DFT results

rhombohedral NaSbTe2 (11-20) surface (space group R-3m, no. 166), d_slab = 6.5 Å
functional: PET-OMat-S+D3(BJ) (machine-learned potential)
surface energy: 0.63 J/m2

trigonal scandium aluminum nitride ScAlN2 (11-20) surface (space group P3m1, no. 156), d_slab = 5.0 Å
functional: GGA-PBE
ionization potential: 4.26 eV

trigonal tantalum tin selenide TaSnSe4 (space group P-3m1, no. 164), neutral interstitial fluorine (F_{i}), 24-atom supercell
functional: r²SCAN+D3(BJ)
density of states within about 0.4 eV of the Fermi level: 0.275 states/eV per atom

trigonal Be3S2Se3TeZn3 (space group P31m, no. 157)
functional: GGA-PBEsol
volume: 19.4 Å³/atom

trigonal In2NP (11-20) surface (space group P3m1, no. 156), d_slab = 7.6 Å
functional: GGA-PBEsol
surface energy: 0.48 J/m2

hexagonal MnCo intermetallic (space group P-6m2, no. 187), (11-20)-oriented surface, d_slab = 6.1 Å
functional: WC
remark: doubtful
magnetic moment: 0.79 μB/atom

rhombohedral CNNb2 (space group R-3m, no. 166), neutral carbon vacancy (V_{C}), 28-atom supercell
functional: GGA-PBEsol
density of states within about 0.4 eV of the Fermi level: 0.370 states/eV per atom

orthorhombic AsNb2P (space group Imm2, no. 44)
functional: PET-OMat-S (machine-learned potential)
lowest optical phonon at the zone centre (negative if imaginary): 154.1 cm⁻¹

triclinic Al8C3Si3 (space group P1, no. 1), neutral carbon vacancy (V_{C}) (site 3 of 3), 28-atom supercell
functional: GGA-PBEsol
density of states within about 0.4 eV of the Fermi level: 0.267 states/eV per atom

trigonal Pb3S2Se (10-10) surface (space group P-3m1, no. 164), d_slab = 3.7 Å
functional: RPBE
electron affinity: 3.41 eV

rhombohedral BiInSe2Te (space group R3m, no. 160), sheet, number of layers: 1
functional: HSE
computed band gap: 0.96 eV

monoclinic Hf2S3Se3Ti (space group Cm, no. 8), sheet, 2L
functional: HSEsol
ionization potential: 6.14 eV